First-principles data

* chalcopyrite beryllium silicon nitride: evGW0@r²SCAN computed smallest direct gap 5.240 eV
* NaAgPtCl6 (P312, trigonal): DFT (PBEsol) bulk modulus 19 GPa
* MoNi2Cu (P4/mmm, tetragonal), fixed MoPt2Cu cell: r2SCAN meta-GGA density of states within about 0.2 eV of the Fermi level 0.770 states/eV per atom, Drude plasma energy (mean over directions) 4.870 eV, Drude plasma energy (in the basal plane) 4.995 eV, Drude plasma energy (along c) 4.608 eV, resistivity times mean free path, ρλ (mean over directions) 10.16 10⁻¹⁶ Ω m², resistivity times mean free path, ρλ (in the basal plane) 9.763 10⁻¹⁶ Ω m²
* ZnTa2N4 (Fd-3m, cubic): r2SCAN meta-GGA volume 11.9 Å³ per atom
* ScIr2AgB2 (Cmmm, orthorhombic): DFT (PBEsol) volume 13.4 Å³ per atom
* NaAgCdGeSe4 (I-4, tetragonal), +1% uniaxial deformation along [100], cell otherwise fixed: DFT (PBEsol) (remark: without LO-TO splitting) top optical phonon 267 cm⁻¹
* rock-salt strontium selenide, -2.4% biaxial strain parallel to (001): r2SCAN meta-GGA energy relative to the unstrained cell 14.46 meV/atom, mean in-plane stress, positive in tension -3.232 GPa
* Hf2ZrMoC4 (Pmmm, orthorhombic), fixed Ti2ZrMoC4 cell: HISS computed band gap 0.00 eV
* Hf2WAl3 (R-3m), +3% uniaxial strain along [0001], other dimensions held: r2SCAN meta-GGA density of states within about 0.2 eV of the Fermi level 0.583 states/eV per atom, energy relative to the unstrained cell 13.21 meV/atom, uniaxial stress, positive in tension 7.898 GPa
* Zr4W (I4/m, tetragonal): PET-OMat-S (machine-learned potential) elastic constant C44 19.66 GPa, Poisson's ratio (Hill average) 0.375, longitudinal speed of sound in a polycrystal 3.767 km/s, transverse speed of sound in a polycrystal 1.685 km/s, elastic Debye temperature 203.0 K
* MgPb2SnSe4 (C2/m, monoclinic): DFT (PBEsol) volume 25.9 Å³ per atom
* CSi3 (Pmmn, orthorhombic): TASK density of states within about 0.2 eV of the Fermi level 0.038 states/eV per atom